Simulation summary

Task: estimate the PET-OMat-S (machine-learned potential) result for tetragonal Au7 Pt1 [I4/mmm].
Answer: C44 27.58 GPa, Poisson's ratio (Voigt–Reuss–Hill average) 0.461, longitudinal wave speed cL in a polycrystal 2.978 km/s, shear sound speed (polycrystalline) 0.804 km/s and θD from elastic constants 105.0 K

Task: estimate the MACE-MPA-0+D3(BJ) (machine-learned potential) result for tetragonal As5 Ir5 Ta4 [I-4].
Answer: C44 21.49 GPa, Poisson's ratio (Voigt–Reuss–Hill average) 0.447, longitudinal wave speed cL in a polycrystal 4.151 km/s, shear sound speed (polycrystalline) 1.286 km/s and θD from elastic constants 164.2 K